Computed values

At the DFT-r2SCAN level, non-crystalline Co-B-Hf-Si (16 at.% B, 6 at.% Hf and 5 at.% Si, balance Co) (remark: a learned potential made the glass) shows a density ρ of 8.961 g/cm3, a mean coordination number of 12.1, a bond length (mean) of 2.461 angstrom and an energy of formation of -0.0619 eV/atom.
At the r2SCAN+rVV10 level, amorphous Si82P18 oxide (remark: a learned potential made the glass) shows a density ρ of 2.310 g/cm3, an elastic modulus of 62.3 GPa, an average cation coordination of 4.03, a bond length (mean) of 1.609 angstrom and an energy of formation of -2.81 eV/atom.
According to r2SCAN+rVV10, boron magnesium oxide glass (Mg/(B+Mg) = 0.33) (remark: a learned potential made the glass) has a density ρ of 2.408 g/cm3, an elastic modulus of 82.2 GPa, an average cation coordination of 3.85, a bond length (mean) of 1.679 angstrom and an energy of formation of -2.68 eV/atom.
According to r2SCAN+rVV10, Ge-S-As-Se glass (21 at.% S, 17 at.% As and 12 at.% Se, balance Ge) (remark: a learned potential made the glass) has a density ρ of 4.458 g/cm3, an elastic modulus of 44.0 GPa, a mean coordination number of 3.17, a bond length (mean) of 2.426 angstrom and an energy of formation of -0.0529 eV/atom.
At the DFT-r2SCAN level, amorphous Ni67Ir22Ta11 (remark: a learned potential made the glass) shows a density ρ of 13.69 g/cm3, a mean coordination number of 12.0, a bond length (mean) of 2.572 angstrom and an energy of formation of -0.0336 eV/atom.
At the r2SCAN+rVV10 level, amorphous Zr64Al17Hf14La5 oxynitride with 38% N (remark: a learned potential made the glass) shows a density ρ of 5.813 g/cm3, an elastic modulus of 140 GPa, an average cation coordination of 5.70, a bond length (mean) of 2.134 angstrom and an energy of formation of -2.79 eV/atom.
According to r2SCAN+rVV10, aluminum silicon boron oxide glass (Si/(Al+Si+B) = 0.15, B/(Al+Si+B) = 0.14) (remark: a learned potential made the glass) has a density ρ of 2.907 g/cm3, an elastic modulus of 133 GPa, an average cation coordination of 4.33, a bond length (mean) of 1.746 angstrom and an energy of formation of -3.07 eV/atom.
At the r2SCAN+rVV10 level, ITO glass (Sn:In = 75:25) (remark: a learned potential made the glass) shows a density ρ of 6.776 g/cm3, an elastic modulus of 127 GPa, an average cation coordination of 5.88, a bond length (mean) of 2.089 angstrom and an energy of formation of -1.76 eV/atom.
At the r2SCAN+rVV10 level, titanium lanthanum oxide glass (La/(Ti+La) = 0.31) (remark: a learned potential made the glass) shows a density ρ of 4.846 g/cm3, an elastic modulus of 100 GPa, an average cation coordination of 6.29, a bond length (mean) of 2.167 angstrom and an energy of formation of -3.51 eV/atom.
According to DFT-r2SCAN, non-crystalline Ni-Co-Hf (24 at.% Co and 16 at.% Hf, balance Ni) (remark: a learned potential made the glass) has a density ρ of 10.59 g/cm3, a mean coordination number of 12.2, a bond length (mean) of 2.574 angstrom and an energy of formation of -0.145 eV/atom.
At the r2SCAN+rVV10 level, Te-Sb-Ge glass (40 at.% Sb and 13 at.% Ge, balance Te) (remark: a learned potential made the glass) shows a density ρ of 5.841 g/cm3, an elastic modulus of 24.9 GPa, a mean coordination number of 2.78, a bond length (mean) of 2.833 angstrom and an energy of formation of 0.0401 eV/atom.
According to r2SCAN+rVV10, zirconium niobium oxide glass (Nb/(Zr+Nb) = 0.47) (remark: a learned potential made the glass) has a density ρ of 5.092 g/cm3, an elastic modulus of 111 GPa, an average cation coordination of 6.23, a bond length (mean) of 2.070 angstrom and an energy of formation of -3.26 eV/atom.